| Formula | Space group | Functional | Result |
|---|---|---|---|
| Ta$_4$NbRu | Cmmm, no. 65 | r2SCAN | interband contribution to ε$_2$ at 0.5 eV 82; interband contribution to ε$_2$ at 0.75 eV 47; interband contribution to ε$_2$ at 1 eV 35; interband contribution to ε$_2$ at 1.25 eV 36; interband contribution to ε$_2$ at 1.5 eV 32; interband contribution to ε$_2$ at 2 eV 31 |
| In$_2$GaSe$_4$ | I-42m, no. 121 | r²SCAN+rVV10 | interband contribution to ε$_2$ at 3 eV 3.2; interband contribution to ε$_2$ at 5 eV 8.9 |
| Sc$_3$RhIr$_2$Sn$_3$ | P-62m, no. 189 | r2SCAN | interband contribution to ε$_2$ at 3 eV 18; interband contribution to ε$_2$ at 5 eV 11 |
| HfZnGa$_6$ | P4/mmm, no. 123 | r2SCAN | interband contribution to ε$_2$ at 3 eV 20; interband contribution to ε$_2$ at 5 eV 5.7 |
| MgPd$_{14}$Al | P4/mmm, no. 123 | r2SCAN | interband contribution to ε$_2$ at 0.5 eV 90; interband contribution to ε$_2$ at 0.75 eV 67; interband contribution to ε$_2$ at 1 eV 51; interband contribution to ε$_2$ at 1.25 eV 34; interband contribution to ε$_2$ at 1.5 eV 27; interband contribution to ε$_2$ at 2 eV 18 |
| CaMgZn | P4/nmm, no. 129 | r2SCAN | interband contribution to ε$_2$ at 0.5 eV 69; interband contribution to ε$_2$ at 0.75 eV 35; interband contribution to ε$_2$ at 1 eV 21; interband contribution to ε$_2$ at 1.25 eV 22; interband contribution to ε$_2$ at 1.5 eV 23; interband contribution to ε$_2$ at 2 eV 9.1 |
| Ca3Pd4Ge4 | I-43m | r2SCAN | interband contribution to ε$_2$ at 3 eV 9.4; interband contribution to ε$_2$ at 5 eV 5.4 |
| FeNi4 | I4/m | r2SCAN | interband contribution to ε$_2$ at 0.5 eV 64; interband contribution to ε$_2$ at 0.75 eV 41; interband contribution to ε$_2$ at 1 eV 32; interband contribution to ε$_2$ at 1.25 eV 34; interband contribution to ε$_2$ at 1.5 eV 33; interband contribution to ε$_2$ at 2 eV 24 |